Q: What does PBEsol give for Co$_{Pd}^{0}$ in rhombohedral Co$_{3}$PdSi$_{4}$ [R3] (32-atom supercell)?
A: The mean outward displacement of first-shell atoms from the defect site is -0.057 Å and the largest displacement of a host atom is 0.104 Å.

Q: What does r2SCAN give for Y2AlSi2 [Immm]?
A: The density of states within about 0.4 eV of the Fermi energy is 0.403 states/eV per atom.

Q: What does PBE give for Li2CdGeS4 [Pmn21] (remark: doubtful: it includes the strain energy of another functional's geometry)?
A: The formation enthalpy is -0.86 eV atom⁻¹.

Q: What does PBEsol give for CsKCl2 [Cmcm]?
A: The m$_{e}$* is 0.43 m_0.